Calculated properties

compound; case; theory; remark; ¹⁷O quadrupolar coupling constant C_Q [MHz]; EFG asymmetry parameter η
amorphous InGaZnO4 of low density (5.53 g/cm³); "O atom (of a hydroxyl; neighbours Ga at 1.95 Å (which has 4 O), Ga at 2.17 Å (5 O), Zn at 2.20 Å (5 O); H at 0.976 Å; 0.98 Å from the defect) at interstitial H (charge +1; as a hydroxyl; nearest metals Ga at 2.4 Å, Ga at 2.6 Å, Zn at 2.6 Å, Zn at 2.9 Å and Ga at 3.0 Å)"; DFT-r2SCAN; "such values missed their lab check; a learned potential made the glass; the sign means little, as η is near 1"; -6.04; 0.97